Simulation summary

According to r2SCAN+D4, Ag$_{2}$AlGaS$_{3}$Te (P1) (remark: doubtful: it includes the strain energy of another functional's geometry) has a mixing enthalpy with respect to C2 Ag$_{2}$Al$_{2}$S$_{3}$Te and C2 Ag$_{2}$Ga$_{2}$S$_{3}$Te of 0.888 meV per atom.